crystal	space group	theory	computed minimum direct band gap [eV]
In5GaAs6	Cm	HSE06	0.249